Computed values

DFT-PBEsol run on (101̄1) Ni₃Fe₂ surface (R3̄m, No. 166), slab thickness = 6.4 Å finished: magnetic moment = 1.49 μ_B/atom
DFT-PBEsol run on ScN, film, in (001) orientation,, around 14 angstroms thick, outermost scandium swapped out for titanium finished: magnetic moment = 0.00 μ_B/atom